DFT results

[PBE0-D3(BJ)//ωB97X-D3(BJ)] gas-phase dissociative electron attachment e⁻ + Nb(iPr)Cl4 → Nb(iPr)Cl3⁻ + Cl (remark: not checked against measurements): thermochemical reaction threshold ΔE(0 K) = 1.15 eV
[r2SCAN+rVV10] bare (100) facet of NiO, etch step PF3(g) → F (on 1 Ni) + PF2 (on 1 O), which forms POF2, where the POF2 is held as an anion (PF3 breaking its P-F bond), 1.38 nm² cell (remark: not checked against measurements; no Hubbard U): energy of reaction, separated reactants to product = -0.03 eV
[r2SCAN+rVV10] shorted capacitor of tetragonal (P4mm) PbTiO3 (001) on SrO-ended SrRuO3(001) and under Ag(001), 17 cation planes thick, ending in TiO2, cubic perovskite SrRuO3 and fcc Ag strained to fit the film, abrupt single-domain model, polarized away from the top interface, reached by spontaneous reversal from the opposite polarity, at the interface that the polarization points away from (remark: not checked against measurements; the top electrode is strained by up to 5.0%): vertical distance between the outermost film cations and the electrode's surface plane = 2.57 angstrom, buckling of the first electrode layer = 0.00 angstrom, Q_Bader/A of the electrode's nearer half = 2.16 e/nm², ⟨q_Bader⟩ of the film's outermost O atoms = -1.19 e, furthest extent of the film's oxygen beyond its last cation layer towards the electrode = 0.31 angstrom
[r2SCAN meta-GGA] cubic Y2O3 [Ia-3], Ge on Y's site next to interstitial H, charge +2, C1 symmetry, local vibrational mode: the 3rd highest of 3 found about its light atoms, a bend or wag of H across its bond to O: harmonic vibrational wavenumber = 893 1/cm, harmonic wavenumber with deuterium substituted for the hydrogen atom of the defect = 657 1/cm, harmonic vibrational frequency with ¹⁸O substituted for ¹⁶O at an O site 0.99 Å from the defect H atom = 891 1/cm
[DD-PBE0 on HSE06 geometries] HfSiO4 [I41/amd], F on O's site next to Y on Hf's site, charge +1, spin 1/2, about Cs symmetry: total fluorine spin population = 0.00 electrons, total hafnium spin population = -0.01 electrons, total oxygen spin population = 1.04 electrons, total silicon spin population = -0.02 electrons, total yttrium spin population = -0.01 electrons
[r2SCAN on HSE06 geometries] cubic GaAs, Si_As-Si_As complex, charge -1, spin 1/2, about C2v symmetry, nucleus: Ga with 1 Si at 2.41 Å and 3 As at 2.46 to 2.49 Å, 2.41 Å from the atom with the most spin, mean of 2 alike (remark: probably depends on the cell's size; the isotropic part lacks core polarization; in a test radical the isotropic part was over 25% off the all-electron value): ⁶⁹Ga isotropic hyperfine coupling = 49.9 MHz, axial hyperfine coupling constant b of ⁶⁹Ga (with A∥ = a + 2b) = 13.2 MHz
[rev-vdW-DF2//r2SCAN+rVV10] (111) surface of germanium with every outermost atom terminated by a single hydrogen atom, etch step (*Ge)3GeH + Br2(g) → (*Ge)3GeBr + HBr(g) (Br2 replacing H), 1.25 nm² cell (remark: not checked against measurements): ΔE_rxn with reactants and products at infinite separation = -1.85 eV
[B3LYP-D4/C-PCM] fourth transition state in the aqueous cleavage of the Si-N bond of Si(NH2)(OH)2-NH2 (a cluster model of silicon nitride) by OH⁻, 3 further explicit waters, etchant at 1 mol/L, associative path; at this point: Si-N breaks: Si–N distance to the leaving group = 2.365 angstrom, imag. freq. (abs. value) = 152 1/cm